- Cs3RbCd2H8 (P-3m1): r²SCAN + spin-orbit coupling valence spin splitting 0.00 meV, valence spin splitting coefficient α 0.00 eV Å, conduction spin splitting 0.00 meV, conduction spin splitting coefficient α 0.00 eV Å